La$_{2}$Ni$_{4}$PSi$_{3}$ (P4mm, No. 99) / r2SCAN / per-atom electron population of the occupied La(5d) states 2.4 / occupied La 5d band center relative to the Fermi level -2.95 eV / per-atom electron population of the occupied La(4f) states 0.2 / occupied La 4f band center relative to the Fermi level -2.25 eV / per-atom electron population of the occupied Ni(3d) states 8.9 / occupied Ni 3d band center relative to the Fermi level -2.14 eV
Sc3TiSn2C2 (P3m1) / r2SCAN / per-atom electron population of the occupied Sc(3d) states 1.8 / per-atom electron population of the occupied Ti(3d) states 2.8 / occupied Ti 3d band center relative to the Fermi level -2.26 eV / per-atom electron population of the occupied Sn(5s) states 1.5 / occupied Sn 5s band center relative to the Fermi level -7.24 eV / per-atom electron population of the occupied Sn(5p) states 2.9
Pd$_{3}$Sc$_{2}$Zn (P$\bar{3}$m1, No. 164) / r2SCAN / per-atom electron population of the occupied Sc(3d) states 1.8 / occupied Sc 3d band center relative to the Fermi level -2.61 eV / per-atom electron population of the occupied Pd(4d) states 9.3 / occupied Pd 4d band center relative to the Fermi level -3.56 eV / per-atom electron population of the occupied Zn(3d) states 10 / occupied Zn 3d band center relative to the Fermi level -7.29 eV
Ag3(AsF6)I2 (C2/m) / r2SCAN+rVV10 / per-atom electron population of the occupied Ag(4d) states 9.9 / centroid of the occupied Ag 4d PDOS (E$_{VBM}$ = 0) -2.74 eV / per-atom electron population of the occupied As(4s) states 0.6 / centroid of the occupied As 4s PDOS (E$_{VBM}$ = 0) -11.85 eV / per-atom electron population of the occupied As(4p) states 0.9 / centroid of the occupied As 4p PDOS (E$_{VBM}$ = 0) -8.08 eV
NpOCl3 (P42/mnm) / r2SCAN+rVV10 / per-atom electron population of the occupied Cl(3p) states 5.2 / centroid of the occupied Cl 3p PDOS (E$_{VBM}$ = 0) -1.88 eV
AsSb$_{4}$Se$_{3}$Y$_{8}$ (R$\bar{3}$m, No. 166) / r2SCAN+rVV10 / per-atom electron population of the occupied Y(4d) states 2.1 / per-atom electron population of the occupied Sb(5s) states 1.5 / occupied Sb 5s band center relative to the Fermi level -9.83 eV / per-atom electron population of the occupied Sb(5p) states 3.9 / occupied Sb 5p band center relative to the Fermi level -2.89 eV / per-atom electron population of the occupied As(4s) states 1.5
Br$_{4}$CsIK$_{2}$ (C2/c, No. 15) / r2SCAN+rVV10 / per-atom electron population of the occupied Cs(5p) states 6.0 / centroid of the occupied Cs 5p PDOS (E$_{VBM}$ = 0) -7.24 eV / per-atom electron population of the occupied K(3p) states 6.0 / centroid of the occupied K 3p PDOS (E$_{VBM}$ = 0) -12.49 eV / per-atom electron population of the occupied I(5p) states 4.8 / centroid of the occupied I 5p PDOS (E$_{VBM}$ = 0) -1.69 eV
La$_{4}$O$_{2}$P$_{3}$Sr$_{2}$ (I4/mmm, No. 139) / r2SCAN+rVV10 / per-atom electron population of the occupied La(5d) states 1.9 / occupied La 5d band center relative to the Fermi level -2.98 eV / per-atom electron population of the occupied La(4f) states 0.2 / occupied La 4f band center relative to the Fermi level -3.00 eV / per-atom electron population of the occupied P(3p) states 4.2 / occupied P 3p band center relative to the Fermi level -2.68 eV
CaO$_{6}$PuRa$_{2}$ (C2/m, No. 12) / r2SCAN+U / per-atom electron population of the occupied Pu(6d) states 1.8 / centroid of the occupied Pu 6d PDOS (E$_{VBM}$ = 0) -3.62 eV / per-atom electron population of the occupied Pu(5f) states 4.7 / centroid of the occupied Pu 5f PDOS (E$_{VBM}$ = 0) -2.18 eV / per-atom electron population of the occupied O(2p) states 4.9 / centroid of the occupied O 2p PDOS (E$_{VBM}$ = 0) -2.44 eV
P$_{4}$PdSr$_{3}$ (Immm, No. 71) / r2SCAN / per-atom electron population of the occupied Pd(4d) states 9.2 / occupied Pd 4d band center relative to the Fermi level -3.63 eV / per-atom electron population of the occupied P(3p) states 4.2 / occupied P 3p band center relative to the Fermi level -3.11 eV
N$_{2}$SnTi$_{3}$ (P6$_{3}$/mmc, No. 194) / r2SCAN / per-atom electron population of the occupied Ti(3d) states 2.7 / occupied Ti 3d band center relative to the Fermi level -3.04 eV / per-atom electron population of the occupied Sn(5s) states 1.4 / occupied Sn 5s band center relative to the Fermi level -8.20 eV / per-atom electron population of the occupied Sn(5p) states 2.8 / occupied Sn 5p band center relative to the Fermi level -4.18 eV
RbMgPO4·6H2O (Pmn21) / r2SCAN+rVV10 / per-atom electron population of the occupied O(2p) states 5.1 / centroid of the occupied O 2p PDOS (E$_{VBM}$ = 0) -3.01 eV
K2CoSi3O8 (P1) / r2SCAN+U / per-atom electron population of the occupied O(2p) states 5.2 / centroid of the occupied O 2p PDOS (E$_{VBM}$ = 0) -3.94 eV
GeNi$_{8}$Sn$_{2}$ (Immm, No. 71) / r2SCAN / per-atom electron population of the occupied Ge(4s) states 1.5 / occupied Ge 4s band center relative to the Fermi level -9.89 eV / per-atom electron population of the occupied Ge(4p) states 3.2 / occupied Ge 4p band center relative to the Fermi level -4.39 eV
Au$_{3}$Ba$_{2}$Ge (Pmm2, No. 25) / r2SCAN / per-atom electron population of the occupied Ge(4p) states 3.6 / occupied Ge 4p band center relative to the Fermi level -2.20 eV
C21H13CdNO4 (No. 2) / r2SCAN+rVV10 / per-atom electron population of the occupied C(2p) states 2.7 / centroid of the occupied C 2p PDOS (E$_{VBM}$ = 0) -4.77 eV / per-atom electron population of the occupied O(2p) states 4.8 / centroid of the occupied O 2p PDOS (E$_{VBM}$ = 0) -3.12 eV